Computed values

Formula, System, Functional, Remark, ³³S nuclear quadrupole coupling constant [MHz], Voronoi spin population of the atom [electrons]
α-GaN, "S_N-Li_Ga complex, charge +1, spin 1, about Cs symmetry, nucleus: S with 3 Ga at 2.26 to 2.29 Å and 1 Li at 2.29 Å, part of the defect, 3.13 Å from the atom with the most spin", r2SCAN on HSE06 geometries, -, 4.99, 0.085
w-AlN, "S_N-Hf_Al complex, charge +1, spin 1/2, about Cs symmetry, nucleus: S with 3 Al at 2.21 Å and 1 Hf at 2.41 Å, part of the defect, 2.41 Å from the atom with the most spin", PBEsol on HSE06 geometries, -, 1.79, 0.082
diamond cubic Si, "S_Si-Ge_Si complex, charge +1, spin 1/2, about C3v symmetry, nucleus: S with 3 Si at 2.34 Å, part of the defect, 2.87 Å from the atom with the most spin", PBEsol on HSE06 geometries, -, 13.1, 0.050
diamond-cubic Ge, "S_Ge-Al_Ge complex, at the measured lattice, charge 0, spin 1/2, about C3v symmetry, nucleus: S with 1 Al at 2.41 Å and 3 Ge at 2.51 to 2.52 Å, part of the defect, 2.51 Å from the atom with the most spin", PBEsol on HSE06 geometries, the cell is far too small for this state; sensitive to the k-mesh, 7.41, 0.051
β-Ga2O3, "S_O-Fe_Ga complex, charge +2, spin 5/2, on the O site with 3 Ga at a mean 1.91 Å and the Ga site with 6 O at a mean 2.00 Å, about C1 symmetry, nucleus: S with 1 O at 1.67 Å, 2 Ga at 2.25 to 2.37 Å and 1 Fe at 2.63 Å, part of the defect, 2.63 Å from the atom with the most spin", DD-PBE0 on HSE06 geometries, -, -55.2, 0.050